Simulation summary

BN (P-6m2) by r2SCAN+rVV10 (remark: doubtful) -> harmonic mean of the directional hole effective masses 0.945 m_e
3R-MoSe₂, nanosheet, thickness 1 layer by DFT-r2SCAN -> harmonic mean of the directional hole effective masses 0.633 m_e